## a-HfO2 between tungsten (110) contacts, O atom (bonded to 1 W at 1.98 Å and 3 Hf at 2.16 to 2.55 Å; 2.2 Å into the amorphous HfO2 from the electrode's outer plane) in a stack
r²SCAN ΔSCF results
remark: atoms' shifts narrowly missed their lab check; one small model of the interface; the stack has a lower, rebuilt form; the shift's zero is unsure by a few tenths of an eV
oxygen 1s binding energy minus its average over the amorphous HfO2 region 3 to 5.5 Å away from the metal: -0.12 eV

## the gas-phase dissociation SiHF3 → SiHF2 + F
B2GP-PLYP-D3(BJ)//ωB97X-D3(BJ) results
remark: not checked against measurements
bond dissociation energy D_0: 6.94 eV

## beta-Si3N4, antimony-for-silicon substitution, in its lowest form at each charge
HSE06 results
remark: not checked against measurements
(+/-) defect level above the top of the valence band: 2.90 eV
pressure coefficient of ε(+1/-1) − EV: -2 meV/GPa
pressure derivative of the (+1/-1) level depth below the conduction-band minimum: 16 meV/GPa

## gaseous Si(NCO)4, name: tetrakis(isocyanato)silane
ωB97X-D3(BJ) results
ZPE correction: 1.557 eV

## aqueous reaction Si(NH2)3-NHSiH3 + F⁻ + NH4⁺ (Si–N cleavage, silicon nitride cluster model), 3 further explicit waters, etchant at 1 mol/L, its parts already together, associative path
ωB97M-V/SMD//B3LYP-D4 results
remark: this method missed its lab check; probably overstates the barrier, as another protonated group would leave first; ωB97M-V's Si-N barriers are far below those from measured etch rates
gas-phase electronic contribution to the activation free energy at 25 °C: 113.3 kJ mol⁻¹
implicit solvation contribution to the free energy barrier at 25 °C: -41.6 kJ mol⁻¹
zero-point correction to the Gibbs free energy barrier at 25 °C: -12.5 kJ mol⁻¹
ΔH‡_thermal (25 °C, excl. ZPE): -1.9 kJ mol⁻¹
activation entropy term −TΔS‡ at 25 °C: 4.0 kJ mol⁻¹

## co-substituted layered hexagonal Al0.67Sc0.33N (no buckling allowed) with Ca at a cation fraction of 2.08% and O at an anion fraction of 2.08%, stress-free, one quasi-random Al31Sc16CaN47O cell
HSE06 on r²SCAN+rVV10 geometries results
remark: not checked against measurements
valence band edge relative to the wurtzite VBM, with levels aligned at the anions: 1.24 eV
CBM relative to wurtzite CBM (aligned at the anions): -0.59 eV

## reaction Co(tmeda)Cl2* + SiCl3* → Co(tmeda)Cl* + SiCl4* on Co/Si-terminated CoSi(100), tmeda: tetramethylethylenediamine
harmonic transition-state theory on r²SCAN+rVV10//rev-vdW-DF2 results
remark: the same calculation in rev-vdW-DF2 missed its lab check on barriers; the saddle has no imaginary mode on a rigid slab; the energy of spin polarization is rev-vdW-DF2's; may be too high, as its change with spin is borrowed; the barrier may be far too high, as the path may not begin at the reactant's lowest pose; the slab's lower magnetic state isn't used
log10 of the reverse rate coefficient in s⁻¹ per surface site at 300 °C, for unit coverages of the reacting species: 6.4

## polar orthorhombic (Pca21) ZrO2 with Ce on 6.25% of the cation sites, (001) film at 0% biaxial strain, one quasi-random Zr30Ce2O64 cell, uniform polarization reversal through the tetragonal structure
r²SCAN+rVV10 results
remark: this method missed its lab check; real films switch at far lower fields
theoretical intrinsic coercivity from the steepest slope of the polarization-reversal path, forward: 8.8 MV/cm
intrinsic coercive field from the maximum slope of the switching path, backward: 8.5 MV/cm

## amorphous In-Ga-Zn oxide (In:Ga:Zn = 2:1:1), O atom (bonded to 3 In and 1 Zn; 3.13 Å from the defect) at interstitial H (charge -1; as a hydroxyl; nearest metals Ga at 2.4 Å, Zn at 2.5 Å, In at 2.6 Å, Zn at 2.7 Å and Ga at 3.1 Å)
r2SCAN results
remark: such values missed their lab check; a learned potential made the glass; metals trap two of the electrons, and in HSE06 such forms are almost never as stable as charge +1; includes a lasting rearrangement of the glass
nuclear quadrupole coupling constant C_Q of ¹⁷O: -1.84 MHz
quadrupolar asymmetry parameter ηQ: 0.71

## substitutional Ta on the W site in freestanding 2H-WSe2 monolayer
HSE06 results
remark: such sites, shapes and spins missed their lab check
total spin moment, charge state -1: 0.0 μB
nearest-neighbor Ta–Se distance in charge state -1: 2.56 angstrom
net atomic charge of Ta from Bader analysis, charge state -1: 1.64 e

## amorphous InGaZnO4 with 6.9 OH per 100 Å² of surface, bis(ethylcyclopentadienyl)ruthenium adsorbed on a full inhibitor layer of (dimethylamino)trimethylsilane (bound by SiMe3(NMe2) + H* → SiC3H9* + C2H7N; 3.4 per nm²), less one molecule per cell,, 1.16 nm² cell, gas at 10 Pa
transition-state theory on rev-vdW-DF2//r²SCAN+rVV10 results
remark: not checked against measurements; one patch of a glass that a learned potential made; the slab has a lower form; with estimated vibrations
log10 of the fractional coverage of physisorbed or chemisorbed intact molecules in equilibrium with the gas at 250 °C, not counting reactions: -8.6

## the reaction W(CO)5* → W(CO)4* + CO* on W(110)
harmonic transition-state theory on optB88-vdW//rev-vdW-DF2 results
remark: the same calculation in rev-vdW-DF2 missed its lab check on barriers
log10(k1/s⁻¹), forward step, T = 200 °C: 10.7
log10(k1/s⁻¹), forward step, T = 300 °C: 11.0
log10(k1/s⁻¹), forward step, T = 400 °C: 11.3
log10 of the reverse rate coefficient in s⁻¹ per surface site at 300 °C, for unit coverages of the reacting species: 10.7

## atomic Cl adsorbed on Si-terminated CoSi2(111) precovered with 16.1 Si per nm², 1.12 nm² cell
rev-vdW-DF2 results
remark: this method missed its lab check on clean surfaces
adsorption energy ΔE_ads (exothermic negative): -3.54 eV
change in adsorbate binding energy from the clean surface (positive = weakened, negative = strengthened): -0.32 eV

## polar orthorhombic (Pca21) ZrO2 with In on 6.25% of the cation sites and compensating vacancies on 1.56% of the O sites, stress-free, one quasi-random Zr30In2O63 cell
r2SCAN results
remark: not checked against measurements
orientationally averaged ε∞: 4.98

## an isolated pair of neutral Cd and Hf atoms, lowest electronic state found, spin-unrestricted
scalar-relativistic LDA results
remark: unlike r2SCAN's
2M_S at R = 2 Å: 2

## L12 NbZn3 [Pm-3m]
HSE06 results
remark: not checked against measurements
AFS (sum of spin-up and spin-down): 20.5 Å⁻²
Fermi velocity averaged over the Fermi surface: 7.42 ×10⁵ m/s
N(EF): 0.278 states/(eV atom)